## the gas-phase dissociative ionization e⁻ + SiF3(NHMe) → SiF2(NHMe) + F⁺ + 2 e⁻
B2GP-PLYP-D3(BJ)//ωB97X-D3(BJ) results
remark: not checked against measurements
thermochemical threshold energy at 0 K: 24.32 eV

## electron-induced loss of a singly charged oxygen cation from gas-phase SO₂Cl₂ leaving neutral SOCl₂ and 2 free electrons
PBE0-D3(BJ)//ωB97X-D3(BJ) results
remark: not checked against measurements
thermochemical threshold energy at 0 K: 17.81 eV

## dissociative attachment process e + RuHCl₂ → Cl⁻ + RuHCl in the gas phase
ωB97M-V//ωB97X-D3(BJ) results
remark: not checked against measurements; a ground state's spin is unsure
thermochemical threshold energy at 0 K: 0.22 eV

## the gas-phase ion-pair formation e⁻ + GaMe3(C2H4) → GaMe2(C2H4)⁺ + CH3⁻ + e⁻
ωB97M-V//ωB97X-D3(BJ) results
remark: not checked against measurements
thermochemical threshold energy at 0 K: 8.56 eV

## gas-phase dissociative ionization e⁻ + RhCp(CNMe) → RhCp⁺ + CNMe + 2 e⁻, CNMe: methyl isocyanide
r²SCAN-D4//ωB97X-D3(BJ) results
remark: not checked against measurements; a ground state's spin is unsure
thermochemical threshold energy at 0 K: 8.75 eV

## reaction Hf(SiH₃)₄(g) + e⁻ → Hf(SiH₃)₃⁻(g) + SiH₃(g)
CCSD(T)//ωB97X-D3(BJ) results
remark: not checked against measurements; a ground state's spin is unsure
thermochemical threshold energy at 0 K: 0.89 eV

## gas-phase DI channel e⁻ + SnH₂Cl₂ → 2e⁻ + SnH₂Cl⁺ + Cl
PBE0-D3(BJ)//ωB97X-D3(BJ) results
remark: not checked against measurements
thermochemical threshold energy at 0 K: 11.70 eV

## dissociative electron ionisation of isolated AsH₂(CF₃) (products: AsH₂, CF₃⁺, 2 e⁻)
CCSD(T)//ωB97X-D3(BJ) results
remark: not checked against measurements
thermochemical threshold energy at 0 K: 11.73 eV

## free-electron attachment to gas-phase Al(OH₂) producing the atomic aluminum anion and neutral H₂O
PBE0-D3(BJ)//ωB97X-D3(BJ) results
remark: not checked against measurements; a structure keeps a stray imaginary mode; the neutral has a lower form
thermochemical threshold energy at 0 K: -0.13 eV

## production of OH⁻ plus Os(OH)₂ by dissociative attachment of a free electron to vapor-phase Os(OH)₃
B2GP-PLYP-D3(BJ)//ωB97X-D3(BJ) results
remark: not checked against measurements; includes a large, rough spin-orbit shift; a ground state's spin is unsure
thermochemical threshold energy at 0 K: 1.76 eV

## electron-induced dipolar dissociation of gaseous RhCl₂(OH) into RhCl₂⁺ and OH⁻
B2GP-PLYP-D3(BJ)//ωB97X-D3(BJ) results
remark: not checked against measurements; a ground state's spin is unsure
thermochemical threshold energy at 0 K: 10.57 eV

## gas-phase ion-pair formation e⁻ + MoO2(OMe) → MoO(OMe)⁺ + O⁻ + e⁻
r²SCAN-D4//ωB97X-D3(BJ) results
remark: not checked against measurements
thermochemical threshold energy at 0 K: 12.80 eV

## the gas-phase dissociative electron attachment e⁻ + C3F8 → i-C3F7⁻ + F, parent molecule: octafluoropropane
PBE0-D3(BJ)//ωB97X-D3(BJ) results
remark: not checked against measurements
thermochemical threshold energy at 0 K: 2.46 eV

## gas-phase dissociative electron attachment e⁻ + SbCl2(OEt) → SbCl(OEt) + Cl⁻
ωB97M-V//ωB97X-D3(BJ) results
remark: not checked against measurements
thermochemical threshold energy at 0 K: -0.04 eV

## gas-phase dissociative ionization e⁻ + MoCp2(NH2)2 → MoCp2(NH2) + NH2⁺ + 2 e⁻
r²SCAN-D4//ωB97X-D3(BJ) results
remark: not checked against measurements
thermochemical threshold energy at 0 K: 13.09 eV

## the gas-phase ion-pair formation e⁻ + TiF3(NH2) → TiF3⁺ + NH2⁻ + e⁻
B2GP-PLYP-D3(BJ)//ωB97X-D3(BJ) results
remark: not checked against measurements
thermochemical threshold energy at 0 K: 12.26 eV

## gas-phase dissociative ionization e⁻ + BF3(NCMe) → BF3 + MeCN⁺ + 2 e⁻, NCMe: acetonitrile
r²SCAN-D4//ωB97X-D3(BJ) results
remark: not checked against measurements
thermochemical threshold energy at 0 K: 12.03 eV

## gas-phase dissociative electron attachment e⁻ + MgCl(NHtBu) → MgCl⁻ + NHtBu
B2GP-PLYP-D3(BJ)//ωB97X-D3(BJ) results
remark: not checked against measurements
thermochemical threshold energy at 0 K: 1.80 eV

## gas-phase ion-pair formation e⁻ + GeH2(NCMe) → GeH2⁻ + MeCN⁺ + e⁻, NCMe: acetonitrile
PBE0-D3(BJ)//ωB97X-D3(BJ) results
remark: not checked against measurements
thermochemical threshold energy at 0 K: 11.39 eV

## fragmentation of a free Fe(O₂CH) molecule into Fe⁺ + O₂CH⁻ by inelastic electron scattering
PBE0-D3(BJ)//ωB97X-D3(BJ) results
remark: not checked against measurements; a ground state's spin is unsure
thermochemical threshold energy at 0 K: 8.08 eV

## dissociative electron ionisation of isolated AlH(OH)₂ (products: AlH(OH), OH⁺, 2 e⁻)
B2GP-PLYP-D3(BJ)//ωB97X-D3(BJ) results
remark: not checked against measurements
thermochemical threshold energy at 0 K: 18.45 eV

## gas-phase SbCl₂⁺ production via e⁻ + SbCl₂(NCO) → SbCl₂⁺ + NCO + 2e⁻
CCSD(T)//ωB97X-D3(BJ) results
remark: not checked against measurements
thermochemical threshold energy at 0 K: 11.69 eV

## the gas-phase dissociative electron attachment e⁻ + HfF3(OH) → HfF2(OH) + F⁻
CCSD(T)//ωB97X-D3(BJ) results
remark: not checked against measurements
thermochemical threshold energy at 0 K: 3.61 eV

## electron-induced dipolar dissociation of gaseous Zr(SH)₄ into Zr(SH)₃⁺ and SH⁻
B2GP-PLYP-D3(BJ)//ωB97X-D3(BJ) results
remark: not checked against measurements
thermochemical threshold energy at 0 K: 8.65 eV

## the gas-phase ion-pair formation e⁻ + Si(O)MeCl → SiOCl⁻ + CH3⁺ + e⁻
r²SCAN-D4//ωB97X-D3(BJ) results
remark: not checked against measurements
thermochemical threshold energy at 0 K: 10.61 eV

## the gas-phase ion-pair formation e⁻ + CFBrI → CBrI⁺ + F⁻ + e⁻
B2GP-PLYP-D3(BJ)//ωB97X-D3(BJ) results
remark: not checked against measurements
thermochemical threshold energy at 0 K: 9.22 eV

## gas-phase ion-pair formation e⁻ + InMeF → InMe⁺ + F⁻ + e⁻
CCSD(T)//ωB97X-D3(BJ) results
remark: not checked against measurements
thermochemical threshold energy at 0 K: 7.69 eV

## electron-induced loss of a singly charged iodine cation from gas-phase CHF₂I leaving neutral CHF₂ and 2 free electrons
r²SCAN-D4//ωB97X-D3(BJ) results
thermochemical threshold energy at 0 K: 12.53 eV

## gas-phase dissociative ionization e⁻ + EtCpH → C5H5 (SMILES [C]1=CC=CC1) + C2H5⁺ + 2 e⁻, parent molecule: 1-ethylcyclopentadiene
r²SCAN-D4//ωB97X-D3(BJ) results
thermochemical threshold energy at 0 K: 12.45 eV

## electron-induced dipolar dissociation of gaseous TiClBr into Br⁻ and TiCl⁺
CCSD(T)//ωB97X-D3(BJ) results
remark: not checked against measurements
thermochemical threshold energy at 0 K: 8.23 eV

## H-loss channel forming AlBr₂⁻ in DEA to gaseous AlHBr₂
r²SCAN-D4//ωB97X-D3(BJ) results
remark: not checked against measurements
thermochemical threshold energy at 0 K: 1.07 eV

## gas-phase DI channel e⁻ + BFBr₂ → 2e⁻ + BBr₂⁺ + F
ωB97M-V//ωB97X-D3(BJ) results
remark: not checked against measurements
thermochemical threshold energy at 0 K: 14.12 eV